Calculated properties

We ran DFT-r2SCAN on CSbSc2 (P6_3/mmc, no. 194) and found that its mean atomic volume is 18.0 Å³/atom.

We ran DFT-r2SCAN on SrY2Se4 (Pnma) and found that its net magnetization is 0.00 μB/atom.

When In2Te (P-3m1, no. 164) is calculated with derived from Eliashberg theory (on r2SCAN's linear response, with PBEsol's spin-orbit correction), the depairing critical current density in the clean limit is 4 MA/cm².

We ran r2SCAN+rVV10 on the (0 0 1) Ba2F2Te surface (I4/mmm, no. 139) and found that its surface energy per unit area is 0.74 J/m2.

When BiGa2Se4 (P4/nnc, no. 126) is calculated with r2SCAN+rVV10, the shear modulus is 21 GPa and the modulus of elasticity is 49 GPa.

We ran r2SCAN+rVV10 on a (11-23) slab of keithconnite (Pd20Te7) and found that its WF is 4.80 eV.

When PSb3Sn2Zn2 (C2, no. 5) (temperature: 900, bands: hse06, carriers: electrons, doping: 19) is calculated with r2SCAN's bands fitted to HSE06's (with spin-orbit coupling), the band gap used in the calculation (HSE06 with spin-orbit coupling) is 0.55 eV.

When Ce3O8Zr (P4/mmm, no. 123) is calculated with DFT-HSE06, the formation energy per atom is -3.45 eV atom⁻¹.

When A15 Mo3Pt is calculated with DFT-r2SCAN, the Fermi velocity (RMS average) is 3.80 10⁵ m/s, the plasma frequency along the a axis is 4.82 eV, the ω_p (E ∥ b) is 4.82 eV and the c-axis plasma energy ħω_p is 4.82 eV.

As measured, CHf (Fm-3m) has a linear thermal expansion coefficient of 6.59 10⁻⁶/K (298 to 885 K). When rocksalt CHf is calculated with fully quasi-harmonic phonons in HSE06 (with r2SCAN's k-mesh correction), the average linear thermal expansion coefficient at 300 K (HSE06, full QHA) is 5.6 ppm/K.

We ran DFT-r2SCAN on F9Ir2Pd (P321, no. 150) and found that its maximum local magnetic moment is 1.33 μ_B, its magnetic polarization J is 0.21 T and its energy change from FM to the most stable non-FM ordering is 6 meV per magnetic atom.

We ran r2SCAN+rVV10 on Mg2RuSi (P6_3/mmc, no. 194) and found that its net magnetization is 0.00 μB/atom.

When LaSn6Sr (R-3m, no. 166) is calculated with DFT-r2SCAN, the formation energy per atom is -0.46 eV atom⁻¹.

We ran r2SCAN+U on CrO3Sc (R3c, no. 161) and found that its B_0 is 204 GPa.

We ran DFT-r2SCAN on GaNNb3 (Cmcm, no. 63) and found that its cutoff MFP giving half of the total lattice thermal conductivity at 300 K by the BTE with the r2SCAN meta-GGA is 35.4 nm, its 4-phonon to total scattering rate ratio for heat-carrying modes (phonon BTE, r2SCAN, 300 K) is 5.8 % and its κ_L(isotopically pure)/κ_L(natural) − 1 (r2SCAN, 300 K) is 1.02 %.

Experiment gives Bi4S2Te (R-3m) a density of 8.18 g/cm³ (joséite, measured on natural mineral). When Bi4S2Te (R-3m, no. 166) is calculated with r2SCAN+rVV10, the density is 8.04 g cm⁻³, the energy relative to competing phases is 64 meV atom⁻¹, the cohesive energy (E_coh) is 2.91 eV atom⁻¹ and the N(E_F) is 0.06 per eV per atom.

As measured, IrSb2 (P21/c) has a density of 10.98 g/cm³ (300 K). We ran DFT-r2SCAN on IrSb2 (P2_1/c, no. 14) and found that its density is 10.78 g cm⁻³, its energy relative to competing phases is -76 meV atom⁻¹ and its cohesive energy (E_coh) is 4.51 eV atom⁻¹.

When defect chalcopyrite In2Te4Zn (wavelength: 10600) is calculated with crystal optics for second-harmonic generation (r2SCAN's bands, shifted to HSE06's gap), the Poynting-vector walk-off ρ (optimal PM direction, λ = 10600 nm) is 0.1 deg, the birefringence Δn at 10600 nm is 0.014 and the minimum phase-matchable second-harmonic wavelength λ_SH is 2891 nm.

We ran DFT-PBEsol on La5Bi4Se (Immm) and found that its B_0 is 56 GPa.

We ran DFT-r2SCAN on Ruddlesden–Popper O7Sn2Sr3 (Cmc2_1, no. 36) and found that its shear modulus is 65 GPa and its modulus of elasticity is 169 GPa.

We ran DFT-r2SCAN on AlGd3O6 (Cmc2_1, no. 36) (remark: the magnetic order is undecided) and found that its maximum local magnetic moment is 6.86 μ_B, its magnetic polarization J is 0.60 T and its energy change from FM to the most stable non-FM ordering is -3 meV per magnetic atom.

When Ta2W (I4/mmm, no. 139) is calculated with the Boltzmann equation for a metal (r2SCAN, scaled by Ziman's formula, with PBEsol's spin-orbit correction), the electron-phonon resistivity at 77 K in the Ziman approximation is 1.99 μΩ cm.

When the (3 3 1) Eu2H6Rh surface (Fm-3m, no. 225) is calculated with DFT-r2SCAN, the WF is 2.46 eV.

When SbTeSe (C2/m) is calculated with r2SCAN+rVV10, the density is 5.96 g cm⁻³, the energy relative to competing phases is 48 meV atom⁻¹, the cohesive energy (E_coh) is 2.82 eV atom⁻¹ and the N(E_F) is 0.019 per eV per atom.